an isolated pair of neutral C and Cd atoms (lowest electronic state found, head-on collision, by centre-of-mass energy) was studied in scalar-relativistic CCSD(T) (remark: not checked against measurements), where its turning-point distance for a collision energy of 1000 eV equals 0.4174 Å and its turning-point distance for a collision energy of 3000 eV equals 0.2676 Å.
Within LDA, the polar Pca2₁ phase of ZrO2 with 3.12 cat.% Sr and compensating vacancies on 1.56% of O sites ((001) epitaxial film, biaxial strain of +2%, alloy modelled by one Zr31SrO63 SQS, spatially uniform switching via a tetragonal structure) (remark: not checked against measurements; the tetragonal structure is no minimum here, so the path may pass by others) is found to have an energy of the polarization-reversed state with respect to the starting state, for a fixed dopant arrangement of 17.9 meV per formula unit and a spontaneous polarization Ps (half the switched charge along c) of 45.2 μC cm⁻².
Zr on Si's site in diamond cubic Si (space group Fd-3m) (neutral, Zr relaxed off the site, 1e20 defects/cm³) was studied in PBEsol (partly with r²SCAN force constants) + T-matrix and Boltzmann transport (remark: the same calculation in r2SCAN missed its lab check; from a small supercell, whose images affect the defect strongly), where its average defect scattering rate of 1 THz phonons from the force-constant difference alone equals 0.35 ns⁻¹, its average defect scattering rate of 1.5 THz phonons from the force-constant difference alone equals 2.0 ns⁻¹, its average defect scattering rate of 2 THz phonons from the force-constant difference alone equals 8.0 ns⁻¹, its average defect scattering rate of 3 THz phonons from the force-constant difference alone equals 200 ns⁻¹, its average defect scattering rate of 4 THz phonons from the force-constant difference alone equals 150 ns⁻¹ and its average defect scattering rate of 6 THz phonons from the force-constant difference alone equals 120 ns⁻¹.
Within B2GP-PLYP-D3(BJ)//ωB97X-D3(BJ), the gas-phase dissociative electron attachment e⁻ + Y(SH)2 → Y(SH) + SH⁻ (remark: not checked against measurements) is found to have a thermochemical onset at 0 K of 1.46 eV.
O on N's site in a stack of amorphous SiO2 between TaN(001) electrodes with 4.0 more O per nm² (topmost electrode plane facing the oxide at interface 1, 5 Ta ligands, Ns = 8.0×10¹³ cm⁻²) was studied in LAK (remark: one site in one model; not checked against measurements), where its formation energy at the metal gate Fermi level, chemical potentials from O2 and N2 molecules equals -1.82 eV.
O interstitial in amorphous In-Ga-Zn-O (In:Ga:Zn = 5:1:3) (at a site where it rests at charge 0 as a peroxide ion, with O bonded to Zn at 2.02 Å, Zn at 2.10 Å, In at 2.23 Å, and O bonded to Zn at 2.00 Å, In at 2.31 Å) was studied in DD-PBE0 (remark: a learned potential made the glass; not checked against measurements, and a related check on crystals missed; a single hole may be bound too weakly; one site in one model), where its correlation energy U equals -0.35 eV.
Within r²SCAN+rVV10, monolayer MoS2, after replacing 2.9 S per nm² by Cl (1.40 nm² cell) (remark: from a provisional projection) is found to have a Cl-Mo ICOHP (avg.), added Cl attached to 3 Mo of -1.98 eV and an average Cl–Mo ICOBI of added Cl atoms coordinated to 3 Mo of 0.32.
A Zn atom (bonded to 4 O; 3.21 Å from the defect) at an O vacancy holding one H (charge +1; as H on metal; the missing O was bonded to 2 Ga and 1 Zn; nearest metals Ga at 1.7 Å, Ga at 1.9 Å, Zn at 2.0 Å, In at 3.2 Å and Zn at 3.4 Å) in amorphous In-Ga-Zn-O (In:Ga:Zn = 1:1:2) was studied in LAK on r²SCAN geometries (remark: such values missed their lab check; a learned potential made the glass; the sign means little, as η is near 1), where its C_Q (e²qQ/h) of ⁶⁷Zn equals -22.0 MHz.
Within LAK on r²SCAN geometries, a Zn atom (bonded to 4 O at 1.85 to 2.10 Å) in amorphous In-Ga-Zn-O (In:Ga:Zn = 2:3:1) (melt-quench model no. 1, without defects) (remark: such values missed their lab check; a learned potential made the glass) is found to have a C_Q (e²qQ/h) of ⁶⁷Zn of -26.7 MHz.
Within optB88-vdW//r²SCAN+rVV10, the reaction Ru(tmm)(CO)3 → Ru(tmm)(CO)2* + CO* (Ru(tmm)(CO)3 = tricarbonyl(trimethylenemethane)ruthenium) at a full inhibitor layer of acetic acid (bound by AcOH → C2H3O2* + ½ H2; 5.6 per nm²) on TiN(100) (clean surface) (lateral cell area: 1.78 nm²) (remark: not checked against measurements; from a constrained structure, not a true saddle; its electronic state is in doubt) is found to have a transition-state energy referenced to the reactants at infinite separation of 2.81 eV, a surface reaction barrier starting from the adsorbed state of 3.42 eV and a transition-state destabilization by the inhibitor (positive if raised), inhibited minus uninhibited surface at their respective best sites of 3.38 eV.
Within r2SCAN, a P vacancy defect (Vac_{P}) in cubic indium phosphide (space group F-43m) (total spin moment of 1 μB in the 0 charge state and 0 μB in the -1 charge state) (remark: one charge is never the lowest (negative U); from an extrapolated curve; such barriers missed their lab check, and real ones can be far lower) is found to have a classical barrier for hole capture at charge state -1 (configuration-coordinate diagram) of 0.22 eV.
an isolated system of one neutral barium atom and one neutral tantalum atom (lowest-energy spin-unrestricted solution found) was studied in scalar-relativistic r²SCAN, where its ⟨S²⟩ value at R = 0.9 Å equals 0.76, its ⟨S²⟩ value at R = 1 Å equals 0.76, its ⟨S²⟩ value at R = 1.1 Å equals 0.76, its ⟨S²⟩ value at R = 1.2 Å equals 3.76, its ⟨S²⟩ value at R = 1.3 Å equals 3.76 and its ⟨S²⟩ value at R = 1.4 Å equals 3.76.